diamond cubic Si, tellurium–vacancy pair (Te_Si–V_Si), charge -1, spin 1/2, about Cs symmetry, nucleus: Si with 4 Si at 2.36 to 2.41 Å, 2.41 Å from the atom with the most spin, mean of 2 alike by PBEsol on HSE06 geometries (remark: the isotropic part lacks core polarization) => A_iso(²⁹Si) -29.9 MHz, silicon-29 dipolar hyperfine coupling constant (A∥ − A_iso)/2 -4.89 MHz
4H-SiC, hydrogen interstitial defect (Hᵢ), 4H polytype, charge 0, spin 1/2, about C3v symmetry, nucleus: Si with 4 C at 1.89 to 1.91 Å and 1 H at 1.94 Å, 1.94 Å from the atom with the most spin, mean of 3 alike by HSE06 (remark: this charge is never the stable one; the isotropic part lacks core polarization) => A_iso(²⁹Si) -31.6 MHz, silicon-29 dipolar hyperfine coupling constant (A∥ − A_iso)/2 0.66 MHz
α-quartz SiO2 (P3221), Al on Si's site next to Ge on Si's site, charge 0, spin 1/2, about C1 symmetry, nucleus: Si with 4 O at 1.60 to 1.62 Å, 3.89 Å from the atom with the most spin by PBEsol on HSE06 geometries (remark: HSE06, which gave the structure, may spread the hole too far; the isotropic part lacks core polarization) => A_iso(²⁹Si) 9.92 MHz, silicon-29 dipolar hyperfine coupling constant (A∥ − A_iso)/2 -0.62 MHz
beta-Si3N4 (P63/m), Cr on Si's site, charge -2, spin 2, about Cs symmetry, nucleus: Si with 4 N at 1.64 to 1.76 Å, 2.93 Å from the atom with the most spin, mean of 2 alike by r²SCAN on HSE06 geometries (remark: the isotropic part lacks core polarization) => A_iso(²⁹Si) -7.71 MHz, silicon-29 dipolar hyperfine coupling constant (A∥ − A_iso)/2 -0.49 MHz